compound; system; functional; remark; surface binding energy of the solute relative to an interstitial site in bulk Ru, negative for binding, at the most stable site on either fracture surface [eV]
H at the Σ7 (0001) twist grain boundary in hcp Ru; 1 solute atom per 1.33 nm²; DFT (r2SCAN); not checked against measurements; -0.96